With RPBE, we obtain for chromium at the aluminum position (CrAl) in L12 Al3Sc (remark: not checked against measurements) a defect relaxation volume of 1.4 Å3, a solute local moment of 3.2 μ_B, a defect-induced change in total magnetic moment of 3.5 μ_B, a lower bound over defect orientations of the formation energy change per unit tensile biaxial strain in the (001) plane of -14 meV/%, a (dE_f/dε_∥)_max over orientations, (001) biaxial strain, tension positive of -7 meV/% and a strain sensitivity of the defect formation energy under [100] uniaxial tensile stress, signed minimum over orientations of -8 meV/%.

With LAK on r2SCAN geometries, we obtain for an O atom (bonded to 1 Ga and 2 Zn at 1.83 to 1.94 Å) in InGaZnO4 (amorphous, low density, 5.53 g/cm³) (defect-free, melt-quenched sample 6) (remark: such values missed their lab check; a learned potential made the glass) a ¹⁷O QCC (C_Q) of 4.29 MHz.

Calculations on the gas-phase dissociative ionization e⁻ + InCl3(AsH3) → InCl2(AsH3) + Cl⁺ + 2 e⁻ with r2SCAN-D4//ωB97X-D3(BJ) (remark: not checked against measurements) yield a thermochemical onset at 0 K of 16.84 eV.

With r2SCAN+rVV10, we obtain for Hf0.5Zr0.5O2 (polar orthorhombic Pca2₁) doped with Ca on 6.25% of the cation sublattice and charge-balanced by vacancies on 3.12% of O sites ((001) thin film under +2% biaxial strain, one quasirandom Hf15Zr15Ca2O62 supercell) (remark: not checked against measurements) a theoretical band gap (counting any defect levels) of 3.9 eV.

Calculations on a Zn atom (bonded to 5 O; 2.42 Å from the defect) at interstitial H (charge -1; as a hydroxyl; nearest metals Zn at 2.4 Å, In at 2.7 Å, Ga at 2.7 Å, Zn at 2.7 Å and In at 2.8 Å) in non-crystalline In–Ga–Zn oxide with [In]:[Ga]:[Zn] = 1:3:2 with HSE06 on r2SCAN geometries (remark: such values missed their lab check; a learned potential made the glass; metals trap two of the electrons, and in HSE06 such forms are almost never as stable as charge +1; includes a lasting rearrangement of the glass) yield a nuclear quadrupole coupling constant C_Q of ⁶⁷Zn of 18.6 MHz.

Calculations on Ia-3 In2O3 with 4.8×10²⁰ Al atoms/cm³ occupying 1.56% of the In positions (neutral dopant in a periodic supercell, site coordinated by 6 O, undoped r2SCAN lattice parameters, site symmetry -3, without SOC) with DFT-r2SCAN (remark: the same calculation in HSE06 missed its lab check; another form is close in energy, and other methods may prefer it) yield a theoretical dopant-induced band-gap change ΔEg between host-derived band edges of 0.000 eV.

With r2SCAN+rVV10, we obtain for (La, Nb) co-doped monoclinic HfO2 (P21/c) with 6.25% La and 6.25% Nb on the cation sites (stress-free, Hf28La2Nb2O64 SQS supercell, one configuration) a mean net Bader charge of La of 2.14 e, a mean net Bader charge of Hf of 2.72 e, a mean net Bader charge of Nb of 2.87 e and a mean net Bader charge of O of -1.35 e.

Calculations on TaRhGe (Pnma) (r2SCAN structure, axes b < a < c) with DFT-r2SCAN yield a ⟨vF⟩ of 2.99 ×10⁵ m/s.